{"compound": "InGaZnO4 quenched into the amorphous state at 270 K ps⁻¹", "system": "O atom (bonded to 2 Ga and 1 Zn; 3.74 Å from the defect) at interstitial H (charge +1; as a hydroxyl; nearest metals Ga at 2.3 Å, Ga at 2.7 Å, Zn at 2.7 Å, In at 2.8 Å and Zn at 3.0 Å)", "method": "DFT-r2SCAN", "remark": "not checked against measurements; a learned potential made the glass; without the cell's charged background, about 0.2 eV higher per unit of positive charge; with the core hole its sign may differ", "O 1s XPS binding energy shift (initial-state approximation) referenced to the mean of all O sites in the defect-free film [eV]": 0.11, "ΔE_B(O 1s, initial state) with respect to the same site in the defect-free cell [eV]": 0.04}
{"compound": "the gas-phase dissociative ionization e⁻ + CrO2Me2 → CrO2Me⁺ (rearranged) + CH3 + 2 e⁻", "method": "r2SCAN-D4//ωB97X-D3(BJ)", "remark": "not checked against measurements; the double hybrid and the other functionals disagree", "thermodynamic threshold (T = 0 K) [eV]": 10.71}